DFT (PBEsol) gives RuNiAl2 (space group P4/mmm) (on the lattice of RuNiSi2) a mean distance to the closest neighbouring atom of 2.472 Å and an average Al-site bond length (14 nearest neighbors) of 2.641 Å.
optB88-vdW predicts that rorisite (CaFCl) (+3% biaxial strain in the (001) plane, other dimensions held) has a m_e* of 0.91 m_0.